Within GGA-PBEsol, La3Mn2O7 [I4/mmm] (remark: doubtful) is found to have a frequency of the lowest Γ-point optical mode (negative values denote imaginary frequencies) of 54.95 cm⁻¹.
Within GGA-PBEsol, spinel CdAl2O4 (4 GPa) (remark: doubtful) is found to have an orientationally averaged effective hole mass (harmonic average) of 0.726 m0.